Simulation summary

[N12] Ca8Zn6CdIn [Cmmm] (remark: doubtful: it includes the strain energy of another functional's geometry): enthalpy of formation = -0.17 eV atom⁻¹
[PET-OMat-S (machine-learned potential)] intermetallic YNi₂CuGa₄ [R-3m, rhombohedral]: enthalpy of formation = -0.39 eV atom⁻¹
[optB88-vdW] NbMo₃S₄Se₄ [P-6m2, hexagonal] (remark: doubtful: it includes the strain energy of another functional's geometry): enthalpy of formation = -0.91 eV atom⁻¹
[PET-OMat-S (machine-learned potential)] InGa₄P₂N₂Sb [Imm2, orthorhombic]: enthalpy of formation = -0.13 eV atom⁻¹
[DFT-LDA] Mg3AgCu2 [P4/mmm] (remark: doubtful: it includes the strain energy of another functional's geometry): enthalpy of formation = -0.10 eV atom⁻¹
[HSE06 hybrid DFT] intermetallic Co₂Cu₂Ni [C2/m, monoclinic] (remark: doubtful: it relaxed to a cell whose proportions differ from the given one's by over 8%): enthalpy of formation = -0.02 eV atom⁻¹
[SevenNet-l3i5 (machine-learned potential)] Co5Cu2 [R-3m]: enthalpy of formation = 0.03 eV atom⁻¹
[PET-OMat-S (machine-learned potential)] intermetallic RhNiZn₂ [Fm-3m, cubic]: enthalpy of formation = -0.33 eV atom⁻¹
[MS-B86bl] titanium boride (Ti₃B₄) [Immm, orthorhombic] (remark: doubtful: it includes the strain energy of another functional's geometry): enthalpy of formation = -0.95 eV atom⁻¹
[DFT-LDA] intermetallic IrCoRhAl₄ [Amm2, orthorhombic]: enthalpy of formation = -0.79 eV atom⁻¹
[HSE06 hybrid DFT] intermetallic Ti₂TaMo₆ [C2/m, monoclinic] (remark: doubtful: it includes the strain energy of another functional's geometry): enthalpy of formation = -0.05 eV atom⁻¹
[r²SCAN+rVV10] intermetallic Sc₄NiCu₂Ga [R-3m, rhombohedral]: enthalpy of formation = -0.45 eV atom⁻¹
[mBEEF] vanadium gallium nitride (V₃Ga₂N) [P4₁32, cubic] (remark: doubtful: it includes the strain energy of another functional's geometry): enthalpy of formation = -0.69 eV atom⁻¹
[HSE06 hybrid DFT] titanium tantalum niobium nitride (TiTaNb₂N₄) [P4mm, tetragonal] (remark: doubtful: it includes the strain energy of another functional's geometry): enthalpy of formation = -1.23 eV atom⁻¹
[SevenNet-l3i5+D3(BJ) (machine-learned potential)] Ge₂SSe₃ [Cm, monoclinic] (remark: doubtful: it relaxed to a cell whose proportions differ from the given one's by over 8%): enthalpy of formation = -0.24 eV atom⁻¹
[rev-vdW-DF2] rubidium lithium yttrium chloride (RbLi₂YCl₆) [R-3, rhombohedral] (remark: doubtful: it includes the strain energy of another functional's geometry): enthalpy of formation = -2.26 eV atom⁻¹